First-principles data

* clean (111) surface of copper, O atom (bonded to O, and to 2 Cu of the surface) of intact adsorbed HO2, adsorbed at an areal density of 1.14/nm²: RPBE ΔSCF on r2SCAN+rVV10 geometries (remark: at best metastable, as a reacted form is lower) O 1s core-level binding energy (CLBE, Fermi-level reference, aligned to one measured peak) 530.68 eV
* fluorinated monoclinic HfO₂(1̄11) surface (18.3 F/nm²), F atom (bonded to B; one of 2 alike) of intact adsorbed BF3, adsorbed at an areal density of 0.76/nm²: PBEsol ΔSCF on r2SCAN+rVV10 geometries (remark: not checked against measurements; the surface is metastable, as it has a lower form; a bond of the surface opens) F 1s core-electron binding energy shift (ΔCEBE) relative to F bound to B in an isolated BF₃ molecule -2.10 eV
* cubic ZrN (No. 225), Cd on the N site (Cd_N): r2SCAN Bader charge on Cd -1.28 e, Cd magnetic moment 0 μ_B, V_rel 19.0 Å3, shortest Cd-Zr interatomic distance 2.54 Å, shortest Cd-N interatomic distance 3.29 Å
* hydroxylated anatase TiO₂ (001) facet with 4.7 singly coordinated OH groups per nm², N atom (bonded to 2 N, and to Ti of the surface) of intact adsorbed benzotriazole, adsorbed at an areal density of 0.78/nm²: r2SCAN ΔSCF on r2SCAN+rVV10 geometries (remark: its lab check passed, but had no case like this; the real surface's full reconstruction is left out) BE(N 1s) relative to E_vac of the surface prior to adsorption (single-line experimental calibration) 406.41 eV